First-principles data

Within r2SCAN-D4//ωB97X-D3(BJ), gas-phase negative ion formation via e⁻ + PtI3 → PtI2⁻ + I (remark: not checked against measurements; includes a large, rough spin-orbit shift) is found to have a thermochemical threshold energy at 0 K of -1.82 eV.
gas-phase negative ion formation via e⁻ + LaCl3(NH3) → LaCl2(NH3)⁻ + Cl was studied in ωB97M-V//ωB97X-D3(BJ) (remark: not checked against measurements), where its thermochemical threshold energy at 0 K equals 4.79 eV.
Within B2GP-PLYP-D3(BJ)//ωB97X-D3(BJ), dissociative electron attachment to gas-phase GeFI yielding I⁻ and GeF (remark: not checked against measurements) is found to have a thermochemical threshold energy at 0 K of -0.01 eV.
Within r2SCAN-D4//ωB97X-D3(BJ), the gas-phase dissociative ionization e⁻ + SI → S + I⁺ + 2 e⁻ (remark: not checked against measurements) is found to have a thermochemical threshold energy at 0 K of 12.75 eV.
Within ωB97M-V//ωB97X-D3(BJ), the gas-phase dissociative electron attachment e⁻ + Rh(Me-amd)(cod) → Rh(cod)⁻ + Me-amd (Me-amd: N,N'-dimethylacetamidinato, cod: 1,5-cyclooctadiene) (remark: not checked against measurements; a ground state's spin is unsure) is found to have a thermochemical threshold energy at 0 K of 3.79 eV.
fragmentation of a free MgI molecule into Mg⁺ + I⁻ by inelastic electron scattering was studied in CCSD(T)//ωB97X-D3(BJ) (remark: not checked against measurements), where its thermochemical threshold energy at 0 K equals 6.53 eV.
the gas-phase dissociative electron attachment e⁻ + Si(NMe2)3(OEt) → Si(NMe2)3⁻ + OEt was studied in r2SCAN-D4//ωB97X-D3(BJ) (remark: not checked against measurements; a structure keeps a stray imaginary mode), where its thermochemical threshold energy at 0 K equals 3.91 eV.
the process RuO2I2(g) + e⁻ → RuOI2(g) + O⁺(g) + 2e⁻ was studied in r2SCAN-D4//ωB97X-D3(BJ) (remark: not checked against measurements; a ground state's spin is unsure), where its thermochemical threshold energy at 0 K equals 18.23 eV.
Within CCSD(T)//ωB97X-D3(BJ), dissociative electron attachment to gas-phase AsCl2(SH) yielding Cl⁻ and AsCl(SH) (remark: not checked against measurements) is found to have a thermochemical threshold energy at 0 K of -0.43 eV.
Within B2GP-PLYP-D3(BJ)//ωB97X-D3(BJ), the gas-phase dissociative ionization e⁻ + IrOF3 → IrOF2⁺ + F + 2 e⁻ (remark: not checked against measurements) is found to have a thermochemical threshold energy at 0 K of 13.27 eV.
Within PBE0-D3(BJ)//ωB97X-D3(BJ), the gas-phase reaction e + LaH → La⁺ + H + 2e (remark: not checked against measurements; an atom's spin-orbit lowering may be too small) is found to have a thermochemical threshold energy at 0 K of 8.11 eV.
Within B2GP-PLYP-D3(BJ)//ωB97X-D3(BJ), the electron-impact fragmentation of SF3Cl gas into the cation SF2Cl⁺ and the atomic anion F⁻ (remark: not checked against measurements) is found to have a thermochemical threshold energy at 0 K of 8.42 eV.
Within ωB97M-V//ωB97X-D3(BJ), the gas-phase dissociative ionization e⁻ + Si2Me6 → SiMe2(SiMe3)⁺ + CH3 + 2 e⁻ (remark: not checked against measurements) is found to have a thermochemical threshold energy at 0 K of 9.74 eV.
the gas-phase dissociative electron attachment e⁻ + In(OiPr) → In + OiPr⁻ was studied in PBE0-D3(BJ)//ωB97X-D3(BJ) (remark: not checked against measurements), where its thermochemical threshold energy at 0 K equals 1.70 eV.
Within CCSD(T)//ωB97X-D3(BJ), the gas-phase ion-pair formation e⁻ + ZnCl(OiPr) → ZnCl⁻ + OiPr⁺ (rearranged) + e⁻ (remark: not checked against measurements) is found to have a thermochemical threshold energy at 0 K of 7.39 eV.
Within r2SCAN-D4//ωB97X-D3(BJ), the gas-phase dissociative electron attachment e⁻ + SiHFBrI → SiHFI + Br⁻ (remark: not checked against measurements) is found to have a thermochemical threshold energy at 0 K of 0.59 eV.